The reaction O-H* + MoCp2H2 → O-MoH2(C5H5)* + CpH (MoCp2H2 = bis(cyclopentadienyl)dihydridomolybdenum) on amorphous HfO2 with 6.7×10¹⁴ OH/cm² (cell footprint 1.19 nm², gas pressure set to 10 Pa) was studied in transition-state theory on optB88-vdW//r2SCAN+rVV10 (remark: r2SCAN+rVV10 missed its lab check on sticking probabilities; one patch of a glass that a learned potential made), where its log10 of the forward rate constant from the adsorbed state (s⁻¹) at 250 °C equals -6.0.